{"compound": "ZnInGaO₄", "space_group": "R3m", "system": "P dopant on an O site (PO), ordered approximation, O position with 3 Ga + 1 Zn in the first coordination shell, net defect charge +1, P off-site in the optimized geometry", "method": "r²SCAN", "distance r(P–Zn) to the nearest Zn (counting atoms neighbouring P or its initial position) [angstrom]": 3.16, "radial force constant for the shortest P–Zn contact (counting Zn atoms neighbouring P or its unrelaxed site) [eV/Å²]": 0.7}